formula  symmetry  functional  remark  result
monoclinic Ge2 S3 Sc6 Sn1  C2/m  DFT (r2SCAN)  -  number of 4s electrons per germanium atom in filled states 1.4; normalized first moment of the occupied Ge 4s projected density of states about E<sub>F</sub> -8.33 eV; number of 4p electrons per germanium atom in filled states 3.3; normalized first moment of the occupied Ge 4p projected density of states about E<sub>F</sub> -1.89 eV; number of 3p electrons per sulfur atom in filled states 4.8; normalized first moment of the occupied S 3p projected density of states about E<sub>F</sub> -4.88 eV
Ba3ThS7  Imm2  r²SCAN+rVV10  -  m*<sub>h</sub>,b 1.4 m_0; m<sub>h</sub>* along a 1.7 m_0; c-axis hole effective mass 12 m_0
tetragonal Heusler Rh<sub>2</sub>FeSn  -  DFT (r2SCAN)  -  unscreened free-carrier plasma energy ħω_p 5.16 eV; smallest principal value of unscreened ħω_p 4.29 eV; lowest-energy plasmon 16.28 eV; total solar absorptance of an opaque surface 44 %; visible light transmittance of a 10 nm film 16 %; spectral extent of optical hyperbolicity 0.00 eV
MgMnSe2  Pna21  r²SCAN+rVV10  -  electron effective mass 0.49 m_0
orthorhombic As4 Ba3 Pt4  Immm  DFT (r2SCAN)  -  elastic constant C<sub>11</sub> 169 GPa; elastic constant C<sub>12</sub> 51.6 GPa; elastic constant C<sub>13</sub> 59.9 GPa; elastic constant C<sub>22</sub> 125 GPa; elastic constant C<sub>23</sub> 48.1 GPa; elastic constant C<sub>33</sub> 137 GPa
cubic Ga2 Ru3 Y5  I2<sub>1</sub>3  DFT (r2SCAN)  metallic, and in good metals electrons carry most of the heat  K/G 2.41; longitudinal speed of sound 4.53 km s⁻¹; v<sub>t</sub> 2.34 km s⁻¹; v<sub>m</sub> 2.62 km s⁻¹; Debye temperature 279 K; minimum lattice thermal conductivity 0.65 W/m·K
Sr6PdAg5  Cmmm  DFT (r2SCAN)  -  enthalpy of formation -0.3 eV atom⁻¹
Heusler YAu2In  Fm-3m  DFT (r2SCAN)  -  Re ε<sub>r</sub> at 633 nm wavelength -18; imaginary permittivity ε″ at 633 nm 11
α-tungsten diphosphide  -  DFT (r2SCAN)  -  unscreened plasma frequency 2.83 eV; square root of the mean-square Fermi velocity 4.27 ×10⁵ m/s; product of electrical resistivity ρ and carrier mean free path λ 27.5 ×10⁻¹⁶ Ω m²; ω<sub>p</sub>,min 2.10 eV; largest principal value of ω<sub>p</sub> 3.89 eV; ρλ product along the best axis 15.9 ×10⁻¹⁶ Ω m²
orthorhombic Ba3 Mg8 Zn3  Immm  DFT (r2SCAN)  -  Re ε<sub>r</sub> at 633 nm wavelength -12; imaginary permittivity ε″ at 633 nm 15
tetragonal ordered Ge<sub>0.25</sub>Si<sub>0.75</sub>  P-4m2  hybrid DFT (HSE06)  -  calculated energy band gap 0.9 eV
quadruple perovskite PrCu3Ru4O12  -  DFT (r2SCAN)  -  mean atomic spin moment of copper including its induced spin density 0.72 Bohr magnetons; mean atomic spin moment of ruthenium including its induced spin density 1.75 Bohr magnetons